Relaxed structures from a DFT study of the reaction NMe2* → MeN=CH2* + H* (ligand's decomposition on a metal; following HNMe2 → NMe2* + H) on bare Co(0001)

They can include metastable forms and reference structures, such as a clean host or a free molecule. Learned potentials proposed many of the starting structures, and made any amorphous part.

A slab (C2Co64H6N, net moment 114.8 μB), relaxed in r2SCAN+rVV10 with the first 32 atoms held:
73
Lattice="9.8533 0 0 -4.9267 8.5332 0 0 0 22.5" pbc="T T F"
Co 0 1.422 6
Co 2.463 1.422 6
Co 4.927 1.422 6
Co 7.39 1.422 6
Co -1.232 3.555 6
Co 1.232 3.555 6
Co 3.695 3.555 6
Co 6.158 3.555 6
Co -2.463 5.689 6
Co 0 5.689 6
Co 2.463 5.689 6
Co 4.927 5.689 6
Co -3.695 7.822 6
Co -1.232 7.822 6
Co 1.232 7.822 6
Co 3.695 7.822 6
Co 1.232 0.711 8.001
Co 3.695 0.711 8.001
Co 6.158 0.711 8.001
Co 8.622 0.711 8.001
Co 0 2.844 8.001
Co 2.463 2.844 8.001
Co 4.927 2.844 8.001
Co 7.39 2.844 8.001
Co -1.232 4.978 8.001
Co 1.232 4.978 8.001
Co 3.695 4.978 8.001
Co 6.158 4.978 8.001
Co -2.463 7.111 8.001
Co 0 7.111 8.001
Co 2.463 7.111 8.001
Co 4.927 7.111 8.001
Co -0.006 1.419 10.047
Co -1.239 3.558 10.046
Co -0.006 5.694 10.048
Co 2.462 5.696 10.046
Co 2.46 1.426 10.054
Co 4.923 1.425 10.056
Co 7.379 1.426 10.059
Co 1.23 3.557 10.059
Co 3.69 3.557 10.054
Co 6.156 3.575 10.075
Co -2.475 5.697 10.127
Co 4.939 5.681 10.076
Co -3.681 7.815 10.078
Co -1.25 7.814 10.078
Co 1.223 7.83 10.059
Co 3.695 7.822 10.05
Co 1.24 0.723 11.967
Co 3.692 0.699 11.983
Co 6.143 0.72 11.993
Co 8.617 0.723 11.973
Co 0.008 2.831 11.968
Co 2.471 2.84 11.988
Co 7.381 2.838 11.973
Co 4.937 2.855 11.984
Co -1.176 4.945 11.975
Co 1.245 4.978 11.97
Co 3.687 4.966 11.965
Co -0.001 7.121 11.975
Co 2.449 7.11 11.973
Co 4.887 7.133 11.959
Co 6.144 4.994 12.14
Co -2.486 7.112 12.156
N -3.072 6.021 13.723
H -1.228 4.955 14.024
H 4.942 7.077 14.057
C -2.058 5.413 14.59
C 5.757 6.585 14.611
H -2.498 4.614 15.201
H 5.297 5.796 15.22
H -1.607 6.163 15.251
H -3.662 7.343 15.276

A slab (C2Co64H6N, net moment 114.8 μB), relaxed in r2SCAN+rVV10 with the first 32 atoms held:
73
Lattice="9.8533 0 0 -4.9267 8.5332 0 0 0 22.5" pbc="T T F"
Co 0 1.422 6
Co 2.463 1.422 6
Co 4.927 1.422 6
Co 7.39 1.422 6
Co -1.232 3.556 6
Co 1.232 3.556 6
Co 3.695 3.556 6
Co 6.158 3.556 6
Co -2.463 5.689 6
Co 0 5.689 6
Co 2.463 5.689 6
Co 4.927 5.689 6
Co -3.695 7.822 6
Co -1.232 7.822 6
Co 1.232 7.822 6
Co 3.695 7.822 6
Co 1.232 0.711 8.001
Co 3.695 0.711 8.001
Co 6.158 0.711 8.001
Co 8.622 0.711 8.001
Co 0 2.844 8.001
Co 2.463 2.844 8.001
Co 4.927 2.844 8.001
Co 7.39 2.844 8.001
Co -1.232 4.978 8.001
Co 1.232 4.978 8.001
Co 3.695 4.978 8.001
Co 6.158 4.978 8.001
Co -2.463 7.111 8.001
Co 0 7.111 8.001
Co 2.463 7.111 8.001
Co 4.927 7.111 8.001
Co 1.224 3.553 10.047
Co -0.008 5.691 10.047
Co 1.225 7.828 10.047
Co 3.693 7.829 10.046
Co -0.001 1.423 10.05
Co 2.476 1.416 10.076
Co 4.908 1.415 10.077
Co 7.381 1.431 10.058
Co -1.244 3.559 10.058
Co 3.691 3.559 10.054
Co 6.153 3.559 10.056
Co -2.466 5.709 10.076
Co 2.461 5.69 10.058
Co 4.921 5.69 10.054
Co -3.683 7.814 10.077
Co -1.245 7.83 10.126
Co 1.193 0.734 11.959
Co 6.158 0.722 11.974
Co 8.608 0.71 11.973
Co 4.923 2.832 11.983
Co -0.006 2.857 11.973
Co 2.47 2.856 11.966
Co 7.374 2.854 11.992
Co -1.241 4.972 11.974
Co 1.239 4.965 11.969
Co 3.702 4.973 11.987
Co 6.167 4.987 11.982
Co 0.055 7.079 11.975
Co 2.478 7.111 11.969
Co 4.919 7.099 11.966
Co 3.673 0.715 12.148
Co -2.477 7.127 12.149
N -1.831 8.169 13.725
H 0.016 7.108 14.024
H 1.255 0.69 14.058
C 2.082 0.22 14.613
C -0.805 7.58 14.591
H 2.525 1 15.246
H -1.235 6.797 15.229
H -0.344 8.346 15.227
H -3.289 7.982 15.254

A slab (C2Co64H6N, net moment 114.6 μB), relaxed in r2SCAN+rVV10 with the first 32 atoms held:
73
Lattice="9.8533 0 0 -4.9267 8.5332 0 0 0 22.5" pbc="T T F"
Co 0 1.422 6
Co 2.463 1.422 6
Co 4.927 1.422 6
Co 7.39 1.422 6
Co -1.232 3.556 6
Co 1.232 3.556 6
Co 3.695 3.556 6
Co 6.158 3.556 6
Co -2.463 5.689 6
Co 0 5.689 6
Co 2.463 5.689 6
Co 4.927 5.689 6
Co -3.695 7.822 6
Co -1.232 7.822 6
Co 1.232 7.822 6
Co 3.695 7.822 6
Co 1.232 0.711 8.001
Co 3.695 0.711 8.001
Co 6.158 0.711 8.001
Co 8.622 0.711 8.001
Co 0 2.844 8.001
Co 2.463 2.844 8.001
Co 4.927 2.844 8.001
Co 7.39 2.844 8.001
Co -1.232 4.978 8.001
Co 1.232 4.978 8.001
Co 3.695 4.978 8.001
Co 6.158 4.978 8.001
Co -2.463 7.111 8.001
Co 0 7.111 8.001
Co 2.463 7.111 8.001
Co 4.927 7.111 8.001
Co 1.225 3.551 10.039
Co 3.694 7.827 10.046
Co -0.001 1.421 10.051
Co 2.479 1.416 10.072
Co 4.913 1.415 10.076
Co 7.383 1.425 10.063
Co -1.242 3.559 10.062
Co 3.696 3.557 10.063
Co 6.153 3.555 10.051
Co -2.464 5.704 10.069
Co -0.006 5.698 10.056
Co 2.46 5.69 10.054
Co 4.921 5.688 10.05
Co -3.681 7.806 10.067
Co 1.219 7.828 10.067
Co -1.236 7.839 10.157
Co 1.209 0.713 11.944
Co 6.16 0.717 12.007
Co 8.608 0.708 11.972
Co -0.003 2.845 11.973
Co 2.446 2.866 11.964
Co 4.929 2.857 12.016
Co 7.389 2.858 11.983
Co -1.247 4.975 11.982
Co 1.25 4.956 11.96
Co 3.701 4.977 11.977
Co 6.148 4.981 11.962
Co 0.051 7.048 12.033
Co 2.469 7.113 11.968
Co 4.92 7.103 11.964
Co 3.656 0.779 12.19
Co -2.461 7.107 12.155
H 5.002 1.49 13.076
N -1.952 8.176 13.704
C -1.177 7.028 13.765
H -0.048 7.229 13.794
H 1.289 0.62 14.495
H -1.423 6.284 14.526
C -2.858 8.458 14.814
H -3.331 7.54 15.18
H 2.636 0.389 15.627

A slab (C2Co64H6N, net moment 114.6 μB), relaxed in r2SCAN+rVV10 with the first 32 atoms held:
73
Lattice="9.8533 0 0 -4.9267 8.5332 0 0 0 22.5" pbc="T T F"
Co 0 1.422 6
Co 2.463 1.422 6
Co 4.927 1.422 6
Co 7.39 1.422 6
Co -1.232 3.556 6
Co 1.232 3.556 6
Co 3.695 3.556 6
Co 6.158 3.556 6
Co -2.463 5.689 6
Co 0 5.689 6
Co 2.463 5.689 6
Co 4.927 5.689 6
Co -3.695 7.822 6
Co -1.232 7.822 6
Co 1.232 7.822 6
Co 3.695 7.822 6
Co 1.232 0.711 8.001
Co 3.695 0.711 8.001
Co 6.158 0.711 8.001
Co 8.622 0.711 8.001
Co 0 2.844 8.001
Co 2.463 2.844 8.001
Co 4.927 2.844 8.001
Co 7.39 2.844 8.001
Co -1.232 4.978 8.001
Co 1.232 4.978 8.001
Co 3.695 4.978 8.001
Co 6.158 4.978 8.001
Co -2.463 7.111 8.001
Co 0 7.111 8.001
Co 2.463 7.111 8.001
Co 4.927 7.111 8.001
Co -1.238 3.558 10.05
Co -0.005 5.691 10.049
Co 1.23 7.828 10.046
Co 0.005 1.419 10.054
Co 2.466 1.424 10.081
Co 4.907 1.413 10.07
Co 7.387 1.428 10.053
Co 1.232 3.554 10.059
Co 3.692 3.557 10.061
Co 6.157 3.562 10.057
Co -2.465 5.705 10.08
Co 2.465 5.692 10.053
Co 4.925 5.689 10.057
Co -3.678 7.822 10.101
Co -1.25 7.823 10.118
Co 3.702 7.824 10.056
Co 6.165 0.719 11.968
Co 8.619 0.704 11.969
Co 1.199 0.752 12.012
Co 4.943 2.843 11.969
Co 7.381 2.85 11.98
Co -0.015 2.866 11.965
Co 2.477 2.87 12.01
Co -1.219 4.966 11.975
Co 1.24 4.977 11.972
Co 3.687 4.966 11.979
Co 6.158 4.975 12.012
Co 0.039 7.097 11.968
Co 2.472 7.112 11.965
Co 4.914 7.104 11.996
Co 3.689 0.722 12.112
Co -2.45 7.085 12.193
H 6.09 6.353 13.04
N -1.722 8.215 13.693
H 1.316 0.656 13.83
C 2.435 0.839 13.764
H 2.715 1.591 14.507
H -0.057 7.198 14.479
C -0.799 7.938 14.791
H 4.65 0.313 15.11
H -1.362 7.526 15.635

A slab (C2Co64H6N, net moment 114.1 μB), relaxed in r2SCAN+rVV10 with the first 32 atoms held:
73
Lattice="9.8533 0 0 -4.9267 8.5332 0 0 0 22.5" pbc="T T F"
Co 0 1.422 6
Co 2.463 1.422 6
Co 4.927 1.422 6
Co 7.39 1.422 6
Co -1.232 3.556 6
Co 1.232 3.556 6
Co 3.695 3.556 6
Co 6.158 3.556 6
Co -2.463 5.689 6
Co 0 5.689 6
Co 2.463 5.689 6
Co 4.927 5.689 6
Co -3.695 7.822 6
Co -1.232 7.822 6
Co 1.232 7.822 6
Co 3.695 7.822 6
Co 1.232 0.711 8.001
Co 3.695 0.711 8.001
Co 6.158 0.711 8.001
Co 8.622 0.711 8.001
Co 0 2.844 8.001
Co 2.463 2.844 8.001
Co 4.927 2.844 8.001
Co 7.39 2.844 8.001
Co -1.232 4.978 8.001
Co 1.232 4.978 8.001
Co 3.695 4.978 8.001
Co 6.158 4.978 8.001
Co -2.463 7.111 8.001
Co 0 7.111 8.001
Co 2.463 7.111 8.001
Co 4.927 7.111 8.001
Co 1.221 3.559 10.05
Co 3.686 7.829 10.049
Co -0.006 1.425 10.053
Co 2.474 1.414 10.063
Co 4.914 1.415 10.058
Co 7.381 1.427 10.058
Co -1.241 3.561 10.058
Co 3.691 3.559 10.051
Co 6.154 3.558 10.055
Co -2.464 5.702 10.057
Co -0.008 5.705 10.068
Co 2.461 5.691 10.06
Co 4.922 5.691 10.052
Co -3.683 7.817 10.061
Co 1.214 7.822 10.068
Co -1.221 7.817 10.152
Co 1.189 0.735 11.952
Co 6.148 0.724 11.966
Co 8.605 0.706 11.974
Co 4.922 2.829 11.974
Co -0.004 2.861 11.974
Co 2.464 2.856 11.96
Co 7.373 2.853 11.988
Co -1.247 4.979 11.965
Co 1.241 4.955 11.991
Co 3.716 4.965 11.983
Co 6.169 4.988 11.975
Co 2.485 7.114 11.99
Co 4.915 7.103 11.958
Co 3.651 0.729 12.105
Co -2.503 7.138 12.098
Co 0.061 7.075 12.167
H 1.306 6.357 13.008
N -1.857 8.174 13.628
C -0.66 7.473 13.972
H 1.366 0.621 14.397
H -0.84 6.529 14.502
H 0.07 8.088 14.515
C 2.256 0.094 14.757
H 2.832 0.779 15.39
H -2.994 7.77 15.358

A slab (C2Co64H6N, net moment 114.7 μB), relaxed in r2SCAN+rVV10 with the first 32 atoms held:
73
Lattice="9.8533 0 0 -4.9267 8.5332 0 0 0 22.5" pbc="T T F"
Co 0 1.422 6
Co 2.463 1.422 6
Co 4.927 1.422 6
Co 7.39 1.422 6
Co -1.232 3.556 6
Co 1.232 3.556 6
Co 3.695 3.556 6
Co 6.158 3.556 6
Co -2.463 5.689 6
Co 0 5.689 6
Co 2.463 5.689 6
Co 4.927 5.689 6
Co -3.695 7.822 6
Co -1.232 7.822 6
Co 1.232 7.822 6
Co 3.695 7.822 6
Co 1.232 0.711 8.001
Co 3.695 0.711 8.001
Co 6.158 0.711 8.001
Co 8.622 0.711 8.001
Co 0 2.844 8.001
Co 2.463 2.844 8.001
Co 4.927 2.844 8.001
Co 7.39 2.844 8.001
Co -1.232 4.978 8.001
Co 1.232 4.978 8.001
Co 3.695 4.978 8.001
Co 6.158 4.978 8.001
Co -2.463 7.111 8.001
Co 0 7.111 8.001
Co 2.463 7.111 8.001
Co 4.927 7.111 8.001
Co 0.001 1.424 10.049
Co 1.227 3.56 10.049
Co 3.697 3.562 10.049
Co 6.158 3.554 10.048
Co 3.691 7.83 10.043
Co 2.481 1.418 10.067
Co 4.905 1.412 10.078
Co 7.379 1.427 10.059
Co -1.237 3.56 10.056
Co -2.461 5.703 10.062
Co -0.005 5.705 10.068
Co 2.464 5.691 10.059
Co 4.924 5.689 10.052
Co -3.683 7.813 10.063
Co 1.221 7.822 10.07
Co -1.238 7.816 10.176
Co 1.215 0.739 11.945
Co 6.161 0.733 11.979
Co 8.615 0.712 11.965
Co 4.923 2.842 11.972
Co -0.002 2.859 11.969
Co 2.471 2.853 11.956
Co 7.382 2.854 11.984
Co -1.247 4.985 11.971
Co 1.242 4.952 11.995
Co 3.71 4.962 11.983
Co 6.162 4.981 11.972
Co 2.512 7.115 11.989
Co 4.907 7.102 11.953
Co -2.533 7.109 12.126
Co 0.076 7.096 12.101
Co 3.707 0.709 12.181
H 1.378 6.322 12.989
N -2.063 8.237 13.69
H -0.232 7.216 13.918
C -0.689 8.238 13.856
H 1.069 0.609 14.334
H 4.666 0.357 14.621
C 2.062 0.36 14.723
H 2.544 1.277 15.077
H -2.995 8.2 15.56
